DFT results

TiW3 (space group P2/m) (ε_[001] = -1.5%, uniaxial) was studied in EAM (force field), where its atomic volume equals 16.2 Å³ per atom.

HfZr3Se8 (space group P-42m) was studied in PBE, where its E_f equals -1.08 eV/atom.

When unstrained GaSb (F-43m) is measured, the density is 5.6 g/cm³. When unstrained GaSb (zincblende, F-43m) is measured, a = 6.095 Å. zincblende GaSb (space group F-43m) (ε_[111] = -3%, uniaxial) was studied in LDA, where its unit cell dimension a equals 6.014 Å, its ρ equals 5.854 g/cm³, its mean nearest-neighbor separation equals 2.582 Å, its shortest center-to-vertex distance in the Sb coordination polyhedron equals 2.582 Å, its longest Sb bond length in the first coordination shell equals 2.612 Å and its avg. transverse strain ε_T equals 0.719 %.

Within LDA, PdPt2Ni2 (space group Imm2) is found to have a N(E) within ~0.2 eV of E_F of 1.825 states/eV per atom, a degree of spin polarisation around E_F of -37.99 % and a maximum site-projected spin moment of 0.678 Bohr magnetons.

Within vdW-DF, B2 CoGa is found to have a N(E) within ~0.2 eV of E_F of 0.703 states/eV per atom and a Fermi-surface average of v_F of 2.499 10⁵ m/s.

Within rigid-ion Morse (force field), ordered Sn0.5Si0.5O2 (space group Cmmm) (-4.5% biaxial strain in (100), no Poisson relaxation) (remark: without LO-TO splitting) is found to have an ω_max(Γ) of 1075 cm^-1.

Mn7PtPd6 (space group P4/mmm) was studied in PW91, where its net magnetic moment μ equals 2.21 μB/atom.

Within WC, KBaTi2O6 (space group P4/mmm) (+1.6% equibiaxial strain in (001)) is found to have a N(E) within ~0.2 eV of E_F of 0.484 states/eV per atom.